Simulation summary

Crystal & Symmetry & Case & Method & Remark & Vertical optical ionization energy, hole to the valence band, initial charge state +2 [eV] \\
\hline
monoclinic HfO2 & P21/c & Sr on Hf's site next to interstitial H, net spin 1 μB at charge +2 and 0 μB at charge +1, in a metastable form at charge +1 & HISS & the host also self-traps holes; such values missed their lab check & 2.38 \\